Computed values

According to r2SCAN on HSE06 geometries, the zirconium-magnesium pair (Zr_Al–Mg_Al) in wurtzite AlN [P6₃mc, no. 186] (charge -1, spin 1/2, about Cs symmetry, nucleus: Al with 4 N at 1.86 to 1.91 Å, 3.3 Å from the atom with the most spin, mean of 2 alike) has a ²⁷Al quadrupolar coupling constant of -3.15 MHz and a Voronoi atomic spin population ρ of 0.012 electrons.
According to DFT-HSE06, the gallium-calcium pair (Ga_Al–Ca_Al) in alpha-Al₂O₃ (charge 0, spin 1/2, about C1 symmetry, nucleus: Al with 6 O at 1.81 to 2.03 Å, 2.0 Å from the atom with the most spin) has a ²⁷Al quadrupolar coupling constant of 4.95 MHz, a η_EFG of 0.26, a Voronoi atomic spin population ρ of -0.007 electrons, an atomic s spin population ρ_s (PAW sphere) of -0.002 electrons, an atomic p spin population ρ_p (PAW sphere) of -0.003 electrons and an atomic d spin population ρ_d (PAW sphere) of -0.002 electrons.